Simulation summary

According to r2SCAN+SOC, AlGaZn4 [Pmmm] has a ΔE_f of 0.1 eV/atom.
At the r2SCAN+D3(BJ)-ATM level, Ag2Rb3I5 [Immm] shows a ΔE_f of -1.3 eV/atom.
At the DFT (LDA) level, Zn3Hg2S4Se [Imm2] shows a ΔE_f of -0.6 eV/atom.
According to DFT-PBEsol, AgZr4 [I4/mmm] has a ΔE_f of -0.1 eV/atom.